Computed values

[r²SCAN on r²SCAN+rVV10 geometries] glassy SiO2 of low density, one triplet O2 molecule, min.-energy site, 1 cell, d(center–nearest atom) = 3.14 Å in pristine glass, min. contact d(O···O) = 3.15 Å (remark: not checked against measurements; the glass is a bond-switching model; the search can miss sites where the gas takes an electron or reacts): solution energy (from the free gas, negative if bound) = -0.09 eV
[detailed balance with unit sticking on r²SCAN+rVV10//rev-vdW-DF2] SiCl3CH3/HfSi(210) (Si termination, lattice parameters b < c < a) (remark: the same calculation in rev-vdW-DF2 missed its lab check on binding energies): log10 of the desorption rate constant in s⁻¹ (200 °C) = 8.9, log10 of the desorption rate constant in s⁻¹ (300 °C) = 10.1, log10 of the desorption rate constant in s⁻¹ (400 °C) = 10.9
[ωB97M-V/SMD//B3LYP-D4 with 12 explicit outer waters] [TiF3(OH)(H2O)2] (solvent: water), six-coordinate octahedral, total spin 0: total intrinsic atomic orbital charge on the outer waters = 0.19 e
[HISS] wurtzite GaN (space group P63mc), Cd on Ga's site next to a vacancy of N, net spin 0 μB at charge +2 and 1 μB at charge +1 (remark: one charge is never the lowest (negative U); such barriers missed their lab check, and real ones can be far lower): Marcus capture barrier (electron capture at charge +2) = 1.06 eV, classical capture barrier from the configuration-coordinate curves (hole capture at charge +1) = 0.02 eV, Marcus capture barrier (hole capture at charge +1) = 0.01 eV
[HSE06] tetragonal (P42/nmc) HfO2 co-doped with La on 12.5% and Ti on 6.25% of the cation sites, with compensating vacancies on 3.12% of the O sites, unstressed, disorder represented by a single Hf26La4Ti2O62 quasirandom cell (remark: the same calculation in r2SCAN+rVV10 missed its lab check; the tetragonal cell is distorted, and is tetragonal only on average): mean static permittivity (at fixed strain) = 25.0, lowest principal static permittivity (at fixed strain) = 22.6, middle principal static permittivity (at fixed strain) = 25.9, highest principal static permittivity (at fixed strain) = 26.4
[r²SCAN-D4/SMD//B3LYP-D4 with no outer waters] complexation reaction [RuO(O2)(OH)2(H2O)] + H2O2 ⇌ [RuO(HO2)(O2)(OH)(H2O)] + H2O in aqueous medium, ligand, in any protonation state: peroxide (remark: not checked against measurements, and ωB97M-V/SMD's mean absolute error on binding constants is 8.1 log units; a ligand is largely a radical, so the oxidation state is only formal): log10 of the equilibrium constant at 25 °C = 7.5
[r²SCAN with half a core hole] amorphous InGaZnO4, O atom (neighbours Zn at 1.96 Å (which has 4 O), Zn at 2.03 Å (4 O), In at 2.19 Å (6 O), In at 2.23 Å (6 O); 2.58 Å from the defect) at an O vacancy (charge +2; the missing O was bonded to 1 Ga and 2 Zn; nearest metals Zn at 2.2 Å, Ga at 2.5 Å, Zn at 2.8 Å, Ga at 3.1 Å and Ga at 3.5 Å) (remark: such values missed their lab check; a learned potential made the glass): shift of the onset of the O K-edge absorption (relative to the same atom without the defect) = 0.28 eV, shift of the centroid of the O K-edge absorption (relative to the same atom without the defect) = -0.31 eV
[PBEsol ΔSCF on r²SCAN+rVV10 geometries] O-precovered Ru(0001) (0.25 ML, hcp sites, 2×2), Ga atom (in CH3Ga; bonded to C, and to 3 Ru of the surface) of reacted GaMe3 (split into CH3Ga (on Ru) and 2 × CH3 (on Ru)), adsorbate coverage of 0.99 per nm² (remark: its lab check passed, but had no case like this; its calibration, in a metal, may not carry over; other products may be lower): core-level Ga 2p3/2 binding energy (from the Fermi level, calibrated to one measured line) = 1116.20 eV
[harmonic transition-state theory on r²SCAN+rVV10//rev-vdW-DF2] dissociation of adsorbed CO2 into CO* and O* on Si-terminated t-WSi2(112) (tetragonal) (remark: the same calculation in rev-vdW-DF2 missed its lab check on barriers; the surface itself rearranges): log10 of the backward rate constant in s⁻¹ (300 °C, per site at unit coverages) = 6.5
[PBEsol] rutile TiO2–SnO2 with (001) superlattice ordering, 2/2 cation-plane stacking, stress-free, P-421m symmetry, parent rutile axes (a ≤ b) (remark: not checked against measurements): lattice constant a = 4.673 Å, lattice constant b = 4.673 Å, lattice constant c = 3.095 Å, volume per formula unit = 33.79 Å³
[B2GP-PLYP-D3(BJ)//ωB97X-D3(BJ)] gaseous RhOBr2⁺, triplet, cation of: dibromooxorhodium (remark: the singlet is spin-contaminated, so the true gap is probably about twice this): electronic energy of the singlet relative to the triplet = 0.55 eV
[rev-vdW-DF2] the reaction NiCp(NO)* → Ni(Cp)* + NO* on Ni(111) (remark: this method puts whole depositions too far uphill): reaction energy (each species adsorbed separately) = -0.26 eV
[LDA on r²SCAN+rVV10 geometries] isolated slab with 8 metal-atom layers built from bulk ferroelectric Pca21 HfO2 in the (101) orientation, polar direction [001], 1×2 periodicity, OH⁻/H⁺ adsorbed on the positive/negative surface, 1 of each ion per 73 Å² cell (remark: not checked against measurements): energy of the crystal that it was cut from relative to the bulk monoclinic (P21/c) phase = 48.6 meV per cation
[PBE0-D3(BJ)] gas-phase reaction GeCl4 + NH3 → GeCl3(NH2) + HCl (remark: not checked against measurements): reaction enthalpy at 298 K = 38.6 kJ/mol, reaction entropy at 298 K and 1 bar = 20 J/(mol K)
[HSE06 on r²SCAN+rVV10 geometries] wurtzite Al0.75Sc0.25N with 16.7% Ga on the cation sublattice, (0001) film, biaxial strain ε = -1%, one quasi-random cation arrangement in an Al28Sc12Ga8N48 cell (remark: this method missed its lab check): calculated band gap (counting any defect levels) = 4.9 eV
[r²SCAN+rVV10//rev-vdW-DF2] dinickel silicide (Ni2Si) (space group No. 62), (012) surface, outer planes as cut: Ni/Ni/Si/Si at depths of 0.0/0.1/0.3/0.5 Å, axes: 5.0 × 3.7 × 7.0 Å (remark: not checked against measurements): surface energy = 2.5 J/m²
[LAK on r²SCAN geometries] amorphous oxide of In and Zn in the atomic ratio 1:3, In atom (neighbours O at 2.07, 2.10, 2.21, 2.21 and 2.27 Å; nearest metal Zn at 3.37 Å; 4.42 Å from the defect) at an O vacancy (charge +1; the missing O was bonded to 2 In and 2 Zn; nearest metals In at 1.8 Å, In at 2.3 Å, Zn at 2.5 Å, Zn at 2.9 Å and Zn at 2.9 Å) (remark: a learned potential made the glass; it may ionize in a larger cell; this form is never the stable one in HSE06): net s spin on the atom (in its PAW sphere) = 0.002 electrons, net p spin on the atom (in its PAW sphere) = 0.000 electrons, net d spin on the atom (in its PAW sphere) = 0.000 electrons
[unimolecular rate theory on PBE0-D3(BJ)] gaseous CH3CCH, at 10 Pa with 100 Pa N2 as the bath gas (remark: the same calculation in ωB97M-V missed its lab check on main-group rates; faster routes may be missing): log10 of an upper bound on the total one-step unimolecular decomposition rate in s⁻¹ (100 °C) = -33.9, log10 of an upper bound on the total one-step unimolecular decomposition rate in s⁻¹ (200 °C) = -23.4, log10 of an upper bound on the total one-step unimolecular decomposition rate in s⁻¹ (300 °C) = -16.6, log10 of an upper bound on the total one-step unimolecular decomposition rate in s⁻¹ (400 °C) = -11.9
[rev-vdW-DF2] ligand-dissociation step Mo(cyclo[CCHCHCHCH])* ⟶ Mo* + cyclo[CCHCHCHCH]* at the Mo(110) surface (remark: this method missed its lab check; the saddle has no imaginary mode on a rigid slab): activation barrier from the adsorbed reactant = 0.16 eV
[rev-vdW-DF2] the reaction MoI4* + SiI3* → MoI3* + SiI4* on Si-terminated Mo3Si(110) (remark: close to its periodic image, so may depend on the cell's size): Mo-I distance in the transition state (breaking bond) = 3.33 Å, I-Si distance in the transition state (forming bond) = 3.85 Å, magnitude of the transition state's imaginary frequency (rigid slab) = 31 cm-1, net Bader charge on the adsorbate in the transition state = -1.02 e, zero-point correction to the forward barrier = -0.01 eV
[r2SCAN] copper (Cu) (space group No. 225), Ru_Cu defect, supercell, N_sites = 108: Bader charge of Ru = -0.26 e, shortest Ru-Cu distance = 2.56 Å, displacement of Ru off the lattice site = 0.00 Å, coordination number of Ru = 12, relaxation volume = 3.2 Å³, isotropic value of the elastic dipole tensor = 3.3 eV
[rev-vdW-DF2//r²SCAN+rVV10] O-terminated TiN(111) with 1 ML O on the sites of the next N layer and H on 1/3 of the O atoms, reaction O-H* + MoCl5 → O-MoCl4* + HCl, 0.93 nm² supercell (remark: r2SCAN+rVV10 missed its lab check on barriers; includes a rearrangement of the surface; the saddle may be that of another motion): activation barrier (from the adsorbed state) = 0.77 eV
[r²SCAN+rVV10] Ti-doped t-ZrO2 (P42/nmc, 6.25% Ti on cation sites), Zr30Ti2O64 SQS supercell, one configuration, matched to the polar phase's (001) plane at 0% biaxial strain, own lowest-energy orientation (remark: this method missed its lab check): energy relative to the polar Pca21 film = 20.4 meV per formula unit
[transition-state theory on rev-vdW-DF2//r²SCAN+rVV10] bare Co(0001), (dimethylamino)trimethylsilane adsorbed, 0.84 nm² cell (remark: this method missed its lab check on desorption): Arrhenius activation energy of molecular desorption (250 °C) = 0.77 eV, log10 of the rate constant of molecular desorption in s⁻¹ (150 °C) = 9.2, log10 of the rate constant of molecular desorption in s⁻¹ (250 °C) = 11.0, log10 of the rate constant of molecular desorption in s⁻¹ (350 °C) = 12.2, log10 of the rate constant of molecular desorption in s⁻¹ (450 °C) = 13.0